First-principles data

We ran HISS on hydrogen interstitial defect in amorphous In-Ga-Zn oxide of metal composition In:Ga:Zn = 2:2:1 (168-atom sample no. 2, Fermi level at the conduction band minimum, against ½H2) (remark: a learned potential made the glass; not checked against measurements) and found that its formation energy at the most stable site (charge +1) is -1.13 eV, its formation energy at the most stable site (charge -1, counting only the hydride at -1) is -0.19 eV and its formation energy at the most stable site (charge -1, as a hydroxyl beside two trapped electrons) is -0.49 eV.